First-principles data

According to r²SCAN shifted to the HSE06 gap, orthorhombic Na₃Al₂As₃ (space group Cmcm, #63) has a calculated blueshift of the absorption onset from the bandgap of 0.21 eV, an E_onset (direct absorption, α = 10/μm) of 2.78 eV, an absorption coefficient at 589 nm from direct transitions of 0.023 per μm and an ideal solar cell efficiency η (thickness L = 0.5 μm, direct absorption) of 15.4 %.
At the r²SCAN+U shifted to the HSE06 gap level, trigonal Ag₂FeGaO₄ (space group P3̄m1, #164) shows a calculated blueshift of the absorption onset from the bandgap of 0.62 eV, an E_onset (direct absorption, α = 10/μm) of 3.34 eV, an absorption coefficient at 589 nm from direct transitions of 0.00 per μm and an ideal solar cell efficiency η (thickness L = 0.5 μm, direct absorption) of 5.3 %.
At the r²SCAN+rVV10 shifted to the HSE06 gap level, monoclinic ordered Cs₀.₅Rb₀.₅BeAs (space group Cm, #8) shows a calculated blueshift of the absorption onset from the bandgap of 0.46 eV, an E_onset (direct absorption, α = 10/μm) of 2.83 eV, an absorption coefficient at 589 nm from direct transitions of 0.00 per μm and an ideal solar cell efficiency η (thickness L = 0.5 μm, direct absorption) of 11.3 %.
According to r²SCAN+rVV10 shifted to the HSE06 gap, monoclinic Rb₃U₂NpSe₆ (space group C2/m, #12) has a calculated blueshift of the absorption onset from the bandgap of 0.05 eV, an E_onset (direct absorption, α = 10/μm) of 1.43 eV, an absorption coefficient at 589 nm from direct transitions of 9.3 per μm and an ideal solar cell efficiency η (thickness L = 0.5 μm, direct absorption) of 31.6 %.